First-principles data

Q: What does r²SCAN on r²SCAN+rVV10 geometries give for a free-standing (111) film of 5 cation layers cut from polar orthorhombic (Pca21) Hf0.5Zr0.5O2 (polar axis c, Hf and Zr in alternate planes, with 1 × (O replaced by 2 Cl) on each face per 45 Å² cell) (remark: not checked against measurements)?
A: The relative energy of the parent bulk polymorph, referenced to bulk monoclinic P21/c is 54.6 meV per cation.

Task: estimate the PBEsol on r²SCAN+rVV10 geometries result for a slab model of the cubic HfO$_2$ (110) surface (Fm-3m, free-standing, 8 cation layers) (bare) (remark: not checked against measurements).
Answer: relative energy of the parent bulk polymorph, referenced to bulk monoclinic P21/c 203.4 meV per cation